{"formula": "a free-standing (011) film of 7 cation layers cut from antipolar orthorhombic (Pbca) HfO2", "case": "indexed on a 10.0 × 5.2 × 5.0 Å cell, bare", "xc": "one-shot HSE06 on r²SCAN+rVV10 orbitals and geometries", "remark": "not checked against measurements; the k-mesh can miss a band edge", "ionization energy averaged over both surfaces [eV]": 7.49, "mean of the top- and bottom-surface EAs [eV]": 1.69, "calculated bandgap energy (counting any surface states) [eV]": 5.80}
{"formula": "a free-standing (210) film of 7 cation layers cut from antipolar orthorhombic (Pbca) ZrO2", "case": "indexed on a 10.1 × 5.3 × 5.1 Å cell, bare", "xc": "one-shot HSE06 on r²SCAN+rVV10 orbitals and geometries", "remark": "this method missed its lab check; the k-mesh can miss a band edge", "E_vac − E_VBM(bulk) on the side with the higher vacuum level [eV]": 7.13, "bulk-based ionization potential (IP) of the surface with lower E_vac [eV]": 7.00}
{"formula": "a free-standing (100) film of 7 cation layers cut from monoclinic (P21/c) Hf0.5Zr0.5O2", "case": "Hf and Zr in alternate planes, bare", "xc": "r²SCAN+rVV10", "remark": "the same calculation in HSE06 missed its lab check; the k-mesh can miss a band edge", "E_vac − E_VBM(bulk) on the side with the higher vacuum level [eV]": 7.82, "bulk-based ionization potential (IP) of the surface with lower E_vac [eV]": 7.60}